{"formula": "4H-SiC", "sg": "P63mc", "case": "Au on Si's site, on the 2b site with 4 C neighbours at a mean 1.89 Å", "xc": "DD-RSH-CAM", "distance from the Au atom to its nearest neighbour, C (charge -1) [Å]": 2.13, "displacement of the Au atom from the lattice site (charge -1) [Å]": 0.06, "distance from the Au atom to its nearest neighbour, C (charge -2) [Å]": 2.14, "displacement of the Au atom from the lattice site (charge -2) [Å]": 0.02, "distance from the Au atom to its nearest neighbour, C (charge -3) [Å]": 2.16, "displacement of the Au atom from the lattice site (charge -3) [Å]": 0.02}